DFT results

BaMn2Sb2 (I4/mmm), +3% uniaxial strain along [100], other dimensions held / PBEsol (remark: not the ground state; without LO-TO splitting) / highest-frequency Γ mode without LO–TO splitting: 208 cm⁻¹
Zr3Nb3N4 (R32) / PET-OMAD-S (machine-learned potential) / single-crystal elastic constant C44: 117.8 GPa / Poisson's ratio (Voigt–Reuss–Hill average): 0.269 / isotropic aggregate V_P: 6.905 km/s / S-wave velocity of the polycrystalline material: 3.881 km/s / Debye temperature (elastic): 545.8 K
ScIn2AlN4 (R-3m), at 4 GPa / PET-OMAD-S (machine-learned potential) (remark: without LO-TO splitting) / highest-frequency Γ mode without LO–TO splitting: 655 cm⁻¹
Y2InN (R-3m) / PBEsol / density of states N(E) averaged over approximately E_F ± 0.2 eV: 0.617 states/eV per atom / average Fermi velocity: 3.964 10⁵ m/s / Hill shear modulus: 50.13 GPa / aggregate Young's modulus Y (VRH): 126.8 GPa / single-crystal elastic constant C11: 169.2 GPa / single-crystal elastic constant C12: 50.86 GPa
AgIrS2 (R-3m) / LDA / computed lowest direct bandgap: 0.928 eV
Li4RaSb2 (R-3m), +1% biaxial strain in the (0001) plane / LDA+SOC / computed E_gap: 0.33 eV
Mg2Pb3 (R-3m), +1.2% shear strain between [0001] and [11-20] / PBEsol / mean nearest-neighbor separation: 3.176 Å / min. Pb–1NN distance: 3.163 Å / first-shell Pb bond distance (max.): 3.572 Å
Y3Ag4InSe8 (C2/m) / PBEsol (remark: doubtful) / effective mass of electrons: 0.24 m0